DFT (r2SCAN) gives the Mg-Pd-Au compound Mg3PdAu (space group Cmcm, no. 63) an electrons per atom (filled shells, Pd 4d) of 9.7, a band centre from the Fermi level (filled shells, Pd 4d) of -3.08 eV, an electrons per atom (filled shells, Au 5d) of 9.8 and a band centre from the Fermi level (filled shells, Au 5d) of -5.28 eV. DFT (r2SCAN) predicts that the Hf-Ta-In compound Hf6TaIn5 (space group Cmmm, no. 65) has a mean Bader charge (Hf) of 0.82 e, a mean Bader charge (Ta) of -0.60 e and a mean Bader charge (In) of -0.86 e. DFT (r2SCAN) predicts that the Ru-Pd-Al compound RuPd2Al3 (space group P4/mmm, no. 123) has a nearest neighbours (Ru–Al) of 2.57 Å and a nearest neighbours (Pd–Al) of 2.61 Å. DFT (r2SCAN) gives the Hf-Pt-Al compound Hf2PtAl3 (space group P6_3/mmc, no. 194) a states at Fermi level with spin-orbit coupling of 0.58 per eV per atom and a cohesive energy with spin-orbit coupling of 5.49 eV/atom. DFT (r2SCAN) predicts that Ag6Cu6Sb4SeS12 (space group I-43m) has a mean Bader basin volume (Ag) of 21.6 Å³, a mean Bader basin volume (Cu) of 13.5 Å³, a mean Bader basin volume (Sb) of 24.3 Å³, a mean Bader basin volume (Se) of 22.5 Å³ and a mean Bader basin volume (S) of 24.0 Å³. DFT (r2SCAN) gives Mg2ZrS4 (space group Cmcm) a hole mass (along c) of 0.42 m_e, a hole mass (along b) of 1.6 m_e and a hole mass (along a) of 2.5 m_e. DFT (r2SCAN) gives C14 Laves phase ErRe2 an elastic constant (C11) of 322 GPa, an elastic constant (C12) of 182 GPa, an elastic constant (C13) of 164 GPa, an elastic constant (C33) of 334 GPa and an elastic constant (C44) of 43.6 GPa. DFT (r2SCAN) gives the Pd-In compound PdIn4 (space group I4/mmm, no. 139) a field gradient Vzz (Pd) of -0.54 ×10²¹ V/m², a field gradient's asymmetry (Pd) of 0.00, a quadrupole coupling size (Pd) of 8.59 MHz, a highest NQR line (Pd) of 2.58 MHz, a field gradient Vzz (In) of 11.2 ×10²¹ V/m² and a field gradient's asymmetry (In) of 0.24. hybrid DFT (HSE06) gives the thallium nickel neptunium selenide TlNiNpSe3 (space group P2_1/m, no. 11) a calculated band gap of 0.00 eV. DFT (r2SCAN) predicts that Ni3S2Se2Sn (space group C2, no. 5) has a largest spin moment within a sphere of 0.94 μB. r2SCAN+rVV10 gives the Gd-Bi compound GdBi (space group Fm-3m, no. 225) a mean Bader basin volume (Gd) of 20.0 Å³ and a mean Bader basin volume (Bi) of 43.9 Å³. DFT (r2SCAN) gives the Pr-Pd-Hg compound PrPdHg (space group P-62m, no. 189) a plasma frequency of 3.45 eV, a rms Fermi velocity of 3.98 ×10⁵ m/s, a resistivity times mean free path of 17.8 ×10⁻¹⁶ Ω m², a lowest plasma frequency of 2.90 eV, a highest plasma frequency of 4.35 eV and a resistivity times mean free path along best axis of 11.8 ×10⁻¹⁶ Ω m². DFT (r2SCAN) predicts that Ta2CrMn (space group Fm-3m) has a sizes of spin moments (with spin-orbit coupling, Ta) of 0.19 μB, a sizes of spin moments (with spin-orbit coupling, Cr) of 0.70 μB, a sizes of spin moments (with spin-orbit coupling, Mn) of 0.59 μB and a net spin moment (with spin-orbit coupling) of 0.74 μB per formula unit. r2SCAN+rVV10 predicts that the francium sodium actinium iodide Fr2NaAcI6 (space group Fm-3m, no. 225) has a distance to the next valence band of 0.00 eV. DFT (r2SCAN) gives KNaO5Si2 (space group P2_1/c, no. 14) a bulk over shear modulus of 1.63, a longitudinal sound speed of 5.52 km/s, a transverse sound speed of 3.21 km/s, a mean sound speed of 3.56 km/s, a Debye temperature of 444 K and a minimum lattice thermal conductivity of 1.2 W/(m K). r2SCAN+rVV10 shifted to the HSE06 gap gives C4H6O3 (space group P2_1/c, no. 14) a refractive index at long wavelengths of 1.60, an electronic permittivity of 2.54, a refractive index at 589 nm of 1.61, a birefringence at long wavelengths of 0.044, a birefringence at 589 nm of 0.048 and a Abbe number of 60. r2SCAN+rVV10 shifted to the HSE06 gap gives the rubidium scandium chloride Rb3Sc2Cl9 (space group R-3c, no. 167) an onset of direct absorption at 1 per μm of 5.52 eV, a calculated onset above band gap of 0.21 eV, an onset of direct absorption at 10 per μm of 5.57 eV, a direct absorption at 589 nm of 0.00 per μm and an efficiency of an ideal solar cell 0.5 μm thick by direct absorption of 0.0 %. DFT (r2SCAN) gives Pd9ZnIn2 (space group P4/mmm) (remark: metallic, and in good metals electrons carry most of the heat) a bulk over shear modulus of 4.89, a longitudinal sound speed of 4.32 km/s, a transverse sound speed of 1.73 km/s, a mean sound speed of 1.96 km/s, a Debye temperature of 234 K and a minimum lattice thermal conductivity of 0.70 W/(m K). DFT (r2SCAN) predicts that the 193Ir Mössbauer resonance in Fe-Ir-Ga compound Fe4Ir5Ga (space group P4/mmm, no. 123) has a mean isomer shift against Ir metal of -0.20 mm/s. DFT (r2SCAN) gives the Ir-Pd-Zn compound Ir2PdZn4 (space group I4/mmm, no. 139) a calculated band gap of 0.00 eV. r2SCAN+rVV10 predicts that the zinc indium antimonide ZnInSb2 (space group I-42d, no. 122) has a mean Bader charge (Zn) of 0.26 e, a mean Bader charge (In) of 0.46 e and a mean Bader charge (Sb) of -0.36 e. DFT (r2SCAN) predicts that Y3PdAgAuIn3 (space group P-6) has a bulk modulus of 88 GPa. r2SCAN+rVV10 gives KNaPaI6 (space group P-31c) a magnetisation of 0.029 T. DFT (r2SCAN) predicts that the strontium silver fluoride SrAgF5 (space group C2/c, no. 15) has a hole mass (normal to the bc plane) of 1.0 m_e, a hole mass (along c) of 2.1 m_e and a hole mass (along b) of 18 m_e. r2SCAN+rVV10 gives AsBaFSe2 (space group P-1, no. 2) an elastic constant (C24) of 0.9 GPa, an elastic constant (C25) of 2.1 GPa, an elastic constant (C26) of 0.0 GPa, an elastic constant (C34) of 0.5 GPa, an elastic constant (C35) of 8.3 GPa and an elastic constant (C36) of 0.1 GPa. hybrid DFT (HSE06) predicts that Ir(SH)S (space group R3m) has a calculated least direct gap of 2.61 eV, a calculated band gap with spin-orbit coupling of 2.46 eV and a calculated least direct gap with spin-orbit coupling of 2.54 eV. DFT (r2SCAN) gives CoAlSi (space group P21/m) a states at the Fermi level of 0.49 per eV per atom. DFT (r2SCAN) predicts that the Zr-Ti-Cu compound Zr2TiCu (space group P4/mmm, no. 123) has a bulk modulus of 112 GPa. r2SCAN+rVV10 gives the cesium bismuth beryllium chloride CsBiBe2Cl8 (space group R-3, no. 148) a band centre from the valence band top (filled shells, Cl 3p) of -1.85 eV. r2SCAN+rVV10 predicts that the lanthanum indium sulfide La5InS4 (space group I4/m, no. 87) has a formation energy of -2.03 eV per atom. r2SCAN+rVV10 predicts that the sodium gold neptunium selenide NaAuNpSe3 (space group Cmcm, no. 63) has a field gradient Vzz (Na) of 0.21 ×10²¹ V/m², a field gradient's asymmetry (Na) of 0.86, a quadrupole coupling size (Na) of 0.531 MHz and a highest NQR line (Na) of 0.297 MHz. r2SCAN+U gives the calcium hafnium vanadium oxide Ca2HfVO6 (space group C2/m, no. 12) an energy above hull of 40 meV/atom, a density of 5.69 g/cm³ and a formation energy with spin-orbit coupling of -3.304 eV/atom.